Task: estimate the HISS result for Mn_{Ti} in rutile (TiO2) (total spin moment of 4 μB in the -1 charge state and 5 μB in the -2 charge state) (remark: depends on the cell's size; the host also self-traps holes; such values missed their lab check).
Answer: vertical optical emission energy, defect to valence band, charge -2 before capture 1.27 eV

Task: estimate the DD-r²SCAN result for a Ge_{Si}-Fe_{i} pair in diamond cubic Si (Fd-3m, #227) (total spin moment of 3 μB in the +1 charge state and 2 μB in the 0 charge state) (remark: the pair isn't bound at some charges; such values missed their lab check).
Answer: classical (Franck-Condon) emission energy for radiative electron capture at charge +1 0.51 eV, vertical optical transition energy for electron ionization at q = 0 0.70 eV, vertical optical emission energy, defect to valence band, charge 0 before capture 0.44 eV and optical ionization energy (vertical) for hole detrapping from charge +1 0.64 eV

Q: What does HISS give for a N_{O}-V_{O} pair in β-Ga2O3 (O sites with 4 Ga ligands, mean bond length 2.01 Å, and 4 Ga ligands, mean bond length 2.01 Å, net spin moment 1 μB when the charge is +2 and 0 μB when it is +1, metastable geometry at charge +2) (remark: such values missed their lab check)?
A: The classical (Franck-Condon) emission energy for radiative electron capture at charge +2 is 1.91 eV and the vertical optical transition energy for electron ionization at q = +1 is 5.25 eV.

Task: estimate the r²SCAN result for Fe_{Si} in sinoite (Si2N2O) (total spin moment of 3 μB in the +1 charge state and 4 μB in the 0 charge state) (remark: the spin is unsure; such energies were too low in their lab check).
Answer: classical (Franck-Condon) emission energy for radiative electron capture at charge +1 4.78 eV and optical ionization energy (vertical) for hole detrapping from charge +1 0.85 eV

Q: What does r²SCAN give for S on O's site in HfZrO4 (Pc) (on the O site with 2 Hf + 2 Zr neighbours at a mean 2.19 Å, net spin 1 μB at charge +5 and 0 μB at charge +4, in a metastable form at charge +5) (remark: it has rearranged away from the named sites; one charge is never the lowest (negative U); an unsure charge correction; one charge would lose its carrier to a band; a lower structure may be missing; such energies were too low in their lab check)?
A: The classical (Franck-Condon) emission energy for radiative electron capture at charge +5 is 4.11 eV.

Q: What does HISS give for an In_{Hf}-Nb_{Hf} pair in monoclinic HfO2 (total spin moment of 0 μB in the 0 charge state and 1 μB in the -1 charge state) (remark: such values missed their lab check)?
A: The classical (Franck-Condon) emission energy for radiative electron capture at charge 0 is 1.16 eV and the vertical optical transition energy for electron ionization at q = -1 is 3.19 eV.

Task: estimate the DD-r²SCAN result for a substitutional vanadium impurity at the Al site in rhombohedral perovskite LaAlO3 (total spin moment of 0 μB in the +2 charge state and 1 μB in the +1 charge state) (remark: such values missed their lab check).
Answer: classical (Franck-Condon) emission energy for radiative electron capture at charge +2 3.44 eV, vertical optical transition energy for electron ionization at q = +1 5.37 eV, vertical optical emission energy, defect to valence band, charge +1 before capture 0.88 eV and optical ionization energy (vertical) for hole detrapping from charge +2 2.81 eV

Q: What does r²SCAN give for a Li_{Zn}-N_{O} pair in InGaZnO4 (P2/m, #10) (cations ordered, O site, first shell of 2 Ga + 2 Zn with mean distance 2.03 Å, m_tot = 2 μB at q = +2 and 1 μB at q = +1, metastable (not lowest-energy) state at q = +1) (remark: one charge is never the lowest (negative U); such energies were too low in their lab check)?
A: The classical (Franck-Condon) emission energy for radiative electron capture at charge +2 is 0.24 eV and the optical ionization energy (vertical) for hole detrapping from charge +2 is 1.55 eV.

Task: estimate the HSE result for an Al_{Ga}-Zn_{Ga} pair in α-GaN (total spin moment of 1 μB in the 0 charge state and 0 μB in the -1 charge state) (remark: such energies were too low in their lab check).
Answer: classical (Franck-Condon) emission energy for radiative electron capture at charge 0 2.30 eV and optical ionization energy (vertical) for hole detrapping from charge 0 0.91 eV

Task: estimate the r²SCAN result for Ta_{Al} in corundum (Al2O3) (total spin moment of 0 μB in the +2 charge state and 1 μB in the +1 charge state) (remark: such energies were too low in their lab check).
Answer: classical (Franck-Condon) emission energy for radiative electron capture at charge +2 2.23 eV, vertical optical transition energy for electron ionization at q = +1 4.62 eV, vertical optical emission energy, defect to valence band, charge +1 before capture 2.53 eV and optical ionization energy (vertical) for hole detrapping from charge +2 4.92 eV

Q: What does r²SCAN give for a P_{C}-H_{i} pair in 4H-SiC (quasi-cubic (k) C site, total magnetic moment 1 μB for q = +1 and 0 μB for q = 0, metastable configuration for q = +1) (remark: one charge is never the lowest (negative U); such energies were too low in their lab check)?
A: The classical (Franck-Condon) emission energy for radiative electron capture at charge +1 is 1.96 eV and the optical ionization energy (vertical) for hole detrapping from charge +1 is 0.65 eV.

Task: estimate the r²SCAN result for V_{N} in h-BN (total spin moment of 1 μB in the 0 charge state and 0 μB in the -1 charge state) (remark: such energies were too low in their lab check).
Answer: classical (Franck-Condon) emission energy for radiative electron capture at charge 0 0.45 eV, vertical optical transition energy for electron ionization at q = -1 1.79 eV, vertical optical emission energy, defect to valence band, charge -1 before capture 3.00 eV and optical ionization energy (vertical) for hole detrapping from charge 0 4.33 eV

Task: estimate the DD-r²SCAN result for a Ge_{Si}-H_{i} pair in beta-Si3N4 (total spin moment of 1 μB in the 0 charge state and 0 μB in the -1 charge state) (remark: it has rearranged away from the named sites; one charge is never the lowest (negative U); such values missed their lab check).
Answer: classical (Franck-Condon) emission energy for radiative electron capture at charge 0 2.74 eV, vertical optical transition energy for electron ionization at q = -1 5.04 eV, vertical optical emission energy, defect to valence band, charge -1 before capture 1.91 eV and optical ionization energy (vertical) for hole detrapping from charge 0 4.21 eV

Q: What does HISS give for Cu_{Y} in cubic Y2O3 (yttrium site having 6 oxygen neighbours, mean distance 2.28 Å, excess of spin-up over spin-down worth 2 μB at charge +2 and 1 μB at charge +1) (remark: the same atoms are lower as another defect; such values missed their lab check)?
A: The classical (Franck-Condon) emission energy for radiative electron capture at charge +2 is 4.08 eV.

Q: What does HSE give for a Sn_{C}-V_{C} pair in C (Fd-3m, #227) (total spin moment of 1 μB in the +1 charge state and 2 μB in the 0 charge state) (remark: such energies were too low in their lab check)?
A: The classical (Franck-Condon) emission energy for radiative electron capture at charge +1 is 4.59 eV, the vertical optical transition energy for electron ionization at q = 0 is 4.69 eV, the vertical optical emission energy, defect to valence band, charge 0 before capture is 0.61 eV and the optical ionization energy (vertical) for hole detrapping from charge +1 is 0.70 eV.

Q: What does DD-r²SCAN give for Au_{Zr} in monoclinic ZrO2 (total spin moment of 1 μB in the 0 charge state and 0 μB in the -1 charge state) (remark: one charge is never the lowest (negative U); the host also self-traps holes; such values missed their lab check)?
A: The vertical optical emission energy, defect to valence band, charge -1 before capture is 0.21 eV and the optical ionization energy (vertical) for hole detrapping from charge 0 is 3.02 eV.